First-principles data

At the r²SCAN level, an O atom (bonded to 2 In and 1 Ga; 3.32 Å from the defect) at an O vacancy (charge +2; the missing O was bonded to 1 In and 2 Ga; nearest metals Ga at 1.9 Å, Ga at 2.0 Å, In at 2.4 Å, Ga at 3.3 Å and Ga at 3.5 Å) in a-InGaZnO₄ at a low density of 4.75 g/cm³ (remark: such values missed their lab check; a learned potential made the glass) shows a C_Q(¹⁷O) of 4.52 MHz and a ηQ of 0.50.